When Ni6RhPt3 (P2_1/m) is calculated with r2SCAN meta-GGA, the states at the Fermi level per eV per atom of its element (Ni 3d) is 1.18, the states at the Fermi level per eV per atom of its element (Rh 4d) is 0.79 and the states at the Fermi level per eV per atom of its element (Pt 5d) is 0.49.